DFT (PBEsol) predicts that IrPtGeSi (space group Pmn2₁, orthorhombic) (remark: doubtful: it includes the strain energy of another functional's geometry) has a formation energy of -0.60 eV/atom.

PET-MAD-S 1.6 (machine-learned potential) predicts that ZrMoCN (space group P-3m1) has a formation energy of -0.57 eV/atom.

DFT (r2SCAN) gives Hf₂YRbO₆ (space group P4/mmm, tetragonal) (remark: doubtful: it includes the strain energy of another functional's geometry) a formation energy of -3.51 eV/atom.

revPBE gives InSc₂N₃ (space group C2/m, monoclinic) (remark: doubtful: it includes the strain energy of another functional's geometry) a formation energy of -1.20 eV/atom.

DFT (PBEsol) predicts that PaYBa₂O₆ (space group Fm3̄m, cubic) has a formation energy of -3.39 eV/atom.

DFT (LDA) predicts that ordered Ge₀.₃Si₀.₇ (space group R3m, rhombohedral) (remark: doubtful: it includes the strain energy of another functional's geometry) has a formation energy of 0.01 eV/atom.

SevenNet-0 (machine-learned potential) gives HfY₂SiO₇ (space group Cm, monoclinic) a formation energy of -3.39 eV/atom.

SevenNet-0 (machine-learned potential) gives Zn₃Sn₂O₅ (space group R3m, rhombohedral) a formation energy of -1.23 eV/atom.

DFT (PBEsol) predicts that ordered In₀.₆Ga₀.₂Al₀.₂Sb (space group P1, triclinic) (P1 atomic arrangement with 47% mixed pairs) (remark: doubtful: it includes the strain energy of another functional's geometry) has a formation energy of -0.07 eV/atom.

DFT (PBEsol) predicts that SnHfSi₂O₈ (space group Immm, orthorhombic) (remark: doubtful: it includes the strain energy of another functional's geometry) has a formation energy of -2.52 eV/atom.

MACE-MPA-0 (machine-learned potential) gives SnO2 (space group Fd-3m) a formation energy of -1.36 eV/atom. In the lab, SnO2 (P42/mnm) shows a formation enthalpy of -577.6 kJ/mol (298 K).

DFT (PBEsol) predicts that SnV4Ge5 (space group I-4) has a formation energy of 0.15 eV/atom.